Computed values

Task: estimate the HISS result for the tetragonal SnAg2BeS4(1 0 0) surface in I-42m, tetragonal (t_film = 5.2 Å).
Answer: electron affinity χ 4.55 eV

Q: What does HSE06 give for the (110) surface of Cs5HBr4 in I4/mmm (10.7 Å film)?
A: The surface energy γ is 0.07 J/m2.